Simulation summary

Task: estimate the DFT-PBE result for ordered ScAl₀.₅Ga₀.₅As₂ (#123).
Answer: density of electronic states g(E) within roughly 0.2 eV on either side of the Fermi level 0.346 states/eV per atom

Q: What does DFT (LDA) give for MnP-type iridium monosilicide?
A: The density of electronic states g(E) within roughly 0.2 eV on either side of the Fermi level is 0.394 states/eV per atom.

Task: estimate the DFT-PBE result for Sn₃C₃Si₂ (#156).
Answer: density of electronic states g(E) within roughly 0.2 eV on either side of the Fermi level 0.284 states/eV per atom

Task: estimate the DFT (LDA) result for Pb₅C₃Ge₂ (#156) (under 1.5 GPa).
Answer: density of electronic states g(E) within roughly 0.2 eV on either side of the Fermi level 0.291 states/eV per atom

Task: estimate the DFT (LDA) result for InGa2As2Sb (P3m1) (remark: doubtful).
Answer: density of electronic states g(E) within roughly 0.2 eV on either side of the Fermi level 0.030 states/eV per atom

Q: What does DFT-r2SCAN give for ordered Hf₀.₅Zr₀.₅C (#166) (under biaxial strain of +3% in the (0001) plane)?
A: The density of electronic states g(E) within roughly 0.2 eV on either side of the Fermi level is 0.132 states/eV per atom.

Q: What does RPBE+SOC give for LiWO₂ (#166)?
A: The density of electronic states g(E) within roughly 0.2 eV on either side of the Fermi level is 0.223 states/eV per atom and the mean carrier speed at the Fermi energy is 6.871 10⁵ m/s.

Q: What does DFT-r2SCAN give for TaNbC2 (P-6m2) (+1.6% biaxial strain in the (0001) plane)?
A: The density of electronic states g(E) within roughly 0.2 eV on either side of the Fermi level is 0.420 states/eV per atom, the mean carrier speed at the Fermi energy is 6.491 10⁵ m/s, the E_strained − E_unstrained is 11.41 meV atom⁻¹ and the mean in-plane stress σ_∥ (positive = tensile) is 8.364 GPa.

Task: estimate the DFT-PBE result for BaPb (#63) (biaxially strained by +1.6% in the (001) plane, cell otherwise fixed).
Answer: density of electronic states g(E) within roughly 0.2 eV on either side of the Fermi level 0.434 states/eV per atom

Task: estimate the revTPSS result for Pt₂CuAl (#123) (uniaxially strained by +3% along [110]).
Answer: density of electronic states g(E) within roughly 0.2 eV on either side of the Fermi level 0.173 states/eV per atom and mean carrier speed at the Fermi energy 6.486 10⁵ m/s

Task: estimate the WC result for B2 PdTi (Pm-3m).
Answer: density of electronic states g(E) within roughly 0.2 eV on either side of the Fermi level 1.507 states/eV per atom and mean carrier speed at the Fermi energy 3.684 10⁵ m/s

Task: estimate the DFT (LDA) result for hexagonal close-packed rhenium (under biaxial strain of +1% in the (112̄0) plane).
Answer: density of electronic states g(E) within roughly 0.2 eV on either side of the Fermi level 0.817 states/eV per atom

Task: estimate the DFT-PBEsol result for Fe₂CoNi (#8) (under 2.5 GPa).
Answer: density of electronic states g(E) within roughly 0.2 eV on either side of the Fermi level 0.922 states/eV per atom, mean carrier speed at the Fermi energy 2.600 10⁵ m/s, DOS spin polarization near E_F -57.45 % and max. atomic spin moment m_s 2.568 μ_B

Task: estimate the DFT-PBE result for GaTa (#65) (uniaxially strained by +3% along [010]).
Answer: density of electronic states g(E) within roughly 0.2 eV on either side of the Fermi level 0.457 states/eV per atom, mean carrier speed at the Fermi energy 5.196 10⁵ m/s, E_strained − E_unstrained 7.068 meV atom⁻¹ and uniaxial stress (tension positive) 4.721 GPa

Q: What does RPBE give for MnFeTe2 (P-3m1) (remark: doubtful)?
A: The density of electronic states g(E) within roughly 0.2 eV on either side of the Fermi level is 1.539 states/eV per atom and the DOS spin polarization near E_F is -59.44 %.

Q: What does DFT-PBEsol give for YGaSi (#189)?
A: The density of electronic states g(E) within roughly 0.2 eV on either side of the Fermi level is 0.278 states/eV per atom.